DFT results

According to DD-RSH-CAM, V on Ga's site in ZnInGaO4 [R3m] (remark: this method failed its lab check on such levels) has an E(+2/+1) - E_VBM of 1.52 eV and an E_CBM - E(+2/+1) of 2.94 eV.